DFT results

1. aqueous-phase [Zn(C2H4NO2)(OH)(H2O)3], octahedral, singlet, ligand bound by 1 amine N and 1 carboxyl O; ligand, in any protonation state: glycinate: ωB97M-V/SMD//B3LYP-D4 with no outer waters Zn–ligand Wiberg bond order (carboxyl O donor) 0.12, Zn–ligand Wiberg bond order (amine N donor) 0.14, Wiberg index W_Zn–OH 0.22, Zn–Ow Wiberg bond index (min) 0.07, max. WBI(Zn–OH2) 0.08
2. aqueous-phase [Zn(C2H2O2S)(H2O)4], octahedral, singlet, ligand bound by 1 carboxyl O and 1 thiol S; ligand, in any protonation state: thioglycolate: ωB97M-V/SMD//B3LYP-D4 with no outer waters Zn–ligand Wiberg bond order (carboxyl O donor) 0.12, Wiberg bond order from Zn to the ligand's thiol S 0.30, Zn–Ow Wiberg bond index (min) 0.07, max. WBI(Zn–OH2) 0.09